First-principles data

| Crystal | Symmetry | Method | Remark | Bulk modulus [GPa] |
|---|---|---|---|---|
| TaRuCo | P63/mmc | HSE06 hybrid DFT | - | 292 |
| half-Heusler MgPtSn | - | DFT-LDA | - | 109 |
| tetragonal CdIn2GeN4 | I-42m, #121 | PET-MAD-S 1.6+D3(BJ) (machine-learned potential) | - | 150 |
| LiTiPdIn | F-43m | BEEF-vdW | - | 99 |
| PbSi4GeC4 | Cm | DFT (PBEsol) | - | 152 |
| NaAgZnSiTe4 | I-4 | PET-OMat-S (machine-learned potential) | - | 31 |
| orthorhombic Lu2MnCo2 | Immm, #71 | r2SCAN meta-GGA | doubtful | 91 |
| rhombohedral BeCd2ZnTe4 | R3m, #160 | PET-MAD-S 1.6 (machine-learned potential) | - | 43 |
| orthorhombic AgAl3 | Pmmm, #47 | DFT (PBEsol) | - | 92 |
| ZrW3B4 | Pmm2 | PET-OMAD-S (machine-learned potential) | - | 268 |
| Pt4Se3S5 | Pm | rVV10 | - | 49 |
| Sr2AlTaO6 | C2/m | MACE-MPA-0 (machine-learned potential) | - | 161 |